According to RPBE, B migration by the interstitial mechanism in Fe (space group Im-3m) (ferromagnetic, at the highest saddle for diffusion in three dimensions, B next to 4 Fe) (remark: rough, from a coarse k-mesh) has a relaxation volume of 12.2 Å³.
At the PBEsol ΔSCF on HSE06+D3(BJ) geometries level, an O atom (bonded to 1 O at 1.46 Å and 2 Hf at 2.25 to 2.26 Å; 0.0 Å from the defect's centre; 1.5 Å into the amorphous HfO2 from the interface) at an O dangling bond (backed by three Hf) (charge +1; 1.5 Å into the amorphous HfO2 from the interface) in a stack of 1L MoS2 covered by amorphous HfO2 (remark: atoms' shifts narrowly missed their lab check; one small model of the interface; the defect has rebonded away from its first site) shows a core-level O 1s binding-energy shift (relative to the mean line inside the amorphous HfO2 without the defect) of 2.26 eV, an initial-state part of the O 1s shift (relative to the mean line inside the amorphous HfO2 without the defect) of 2.60 eV and a final-state (screening) part of the O 1s shift (relative to the mean line inside the amorphous HfO2 without the defect) of -0.34 eV.
According to HSE, S on C's site next to a vacancy of C in 4H-SiC (space group P63mc) (in its lowest form at each charge) (remark: not checked against measurements) has a change in formation energy at a hydrostatic volume change of -1.5% (charge 0) of 170 meV, a change in formation energy at a hydrostatic volume change of +1.5% (charge 0) of -176 meV, a change in formation energy at -2% biaxial strain in the (001) plane (charge 0) of 196 meV, a change in formation energy at +2% biaxial strain in the (001) plane (charge 0) of -322 meV, a change in formation energy at -1% strain under uniaxial stress along [100] in the most favourable orientation (charge 0) of -75 meV and a change in formation energy at +1% strain under uniaxial stress along [100] in the most favourable orientation (charge 0) of -176 meV.
According to HSE06-D3(BJ)//r2SCAN+rVV10 with a ωB97M-V cluster correction, the etch step (*Si)Ge(OH)3 + H2O(g) + H2O(g) → *SiH + Ge(OH)4(g) + H2O(g) (H2O breaking the last Ge-Si back bond, with a second H2O as the proton's relay; once the site has reacted with 2 H2O) on (2×1)-reconstructed Si0.5Ge0.5(100) surface with each dimer atom terminated by one hydrogen atom (at the Ge that starts bonded to O at 1.78, O at 1.79, O at 1.80 and Si at 2.39 Å, whose 2.39 Å bond breaks, 1.22 nm² cell) (remark: not checked against measurements; one random arrangement of the alloy) has a co-adsorption energy of both molecules before reaction (negative if bound) of -1.00 eV.
At the GGA-PBEsol level, La-substituted Pbca Hf0.75Zr0.25O2 (antipolar orthorhombic), La/(all cations) = 12.5%, compensating O vacancy site fraction = 3.12% (stress-free, one quasi-random Hf21Zr7La4O62 cell) (remark: not checked against measurements) shows an energy relative to the polar Pca21 phase of -3.2 meV per formula unit.
According to HSE06 on r2SCAN geometries, a Zn atom (bonded to 4 O; 2.67 Å from the defect) at an O vacancy holding one H (charge +1; as H on metal; the missing O was bonded to 1 Ga and 3 Zn; nearest metals Ga at 1.9 Å, Zn at 2.1 Å, Zn at 2.7 Å, Ga at 2.8 Å and Zn at 3.1 Å) in a-GaZnO (Ga:Zn = 1:1) (remark: such values missed their lab check; a learned potential made the glass) has a quadrupole coupling C_Q of ⁶⁷Zn of 33.3 MHz.
At the r2SCAN on r2SCAN+rVV10 geometries level, 2H-MoTe2 (P63/mmc) with W on 4.17% of the Mo sites (5.4×10²⁰ cm⁻³) (bulk layered crystal, periodic array of neutral dopants, at the undoped r2SCAN+rVV10 lattice, no spin-orbit coupling) (remark: not checked against measurements) shows a number of free carriers per dopant in the host's bands of 0.00.
According to DD-RSH-CAM, Re on Cd's site in wurtzite CdS (space group P63mc) has a zero phonon line (electron capture at charge +2) of 1.56 eV, a relaxation energy (electron capture at charge +2) of 0.32 eV, a mean phonon energy (electron capture at charge +2) of 36 meV, a lower bound on the Huang Rhys factor (electron capture at charge +2) of 9.0, a classical barrier to nonradiative capture (electron capture at charge +2) of 1.21 eV and an emission peak if radiative (electron capture at charge +2) of 1.24 eV.
According to r2SCAN-D4/SMD//B3LYP-D4, the aqueous cleavage of the Si-O bond of Si(CH3)2-O in the ring Si(CH3)2O(SiH2O) (a cluster model of a low-k organosilicate) by acid hydrolysis with H3O⁺ (3 further explicit waters, etchant at 1 mol/L, associative path) (remark: this method missed its lab check; probably too high, as the hydronium must stay beside the bond) has a Gibbs energy barrier at 25 °C (largest rise from the reactants or any minimum reached first) of 48.1 kJ/mol and a log10 of the Eyring rate per bond in s⁻¹ (25 °C, 1 mol/L of etchant) of 4.4.
According to HSE, C on Ga's site with added H near the interface of Al2O3 on GaN(0001) (1.3 Å into the GaN from interface 1, the Ga face, (0001), of GaN against Al2O3) (remark: one site in one model; shallow levels aren't counted; the passivant doesn't stay bonded at the defect; its depth differs with its charge) has a stable charge with the Fermi level at the VBM of GaN of 2 e and a stable charge with the Fermi level at the CBM of GaN of 0.00 e.
At the HSE06 on r2SCAN geometries level, an extra Ru atom in amorphous WO3 (mean over cells' lowest sites) (remark: not checked against measurements; a learned potential made the glass; charge or spin leaves the guest in some cells; an electronic state is unsure; this method may prefer other sites; inside a band) shows a transition level above valence band (+1/0) of 3.93 eV.
At the r2SCAN+rVV10 level, the reaction Si-O + NH3 → Si-NH2 + H-O of one molecule with one Si-O bond in CaMgSi2O6 glass (at one 1.65 Å bond picked for a low product, with the attacked Si bonded to 4 O, and the leaving O to 1 Si and 2 Mg at angles of 113° and 125° to the bond) (remark: a learned potential made the glass; other bonds change too) shows a zero-point correction to the energy of the molecule beside the bond before it reacts (relative to the free gas and the empty glass) of 0.13 eV and a zero-point correction to the reaction energy (from the free gas and the empty glass) of 0.12 eV.